* AsP₃V₁₂ (Fm3̄, cubic): SevenNet-0 (machine-learned potential) transverse speed of sound in a polycrystal 2.817 km/s, elastic Debye temperature 404.1 K
* AgCuS₂SeSn (P2₁, monoclinic): PET-OMAD-S (machine-learned potential) transverse speed of sound in a polycrystal 1.788 km/s, elastic Debye temperature 212.8 K
* Br₃Cl₃N₂Y₄ (Cm, monoclinic): SevenNet-l3i5+D3(BJ) (machine-learned potential) transverse speed of sound in a polycrystal 1.994 km/s, elastic Debye temperature 228.6 K
* Pd₈SSe₇ (P1, triclinic): PET-MAD-S 1.6 (machine-learned potential) transverse speed of sound in a polycrystal 1.758 km/s, elastic Debye temperature 219.8 K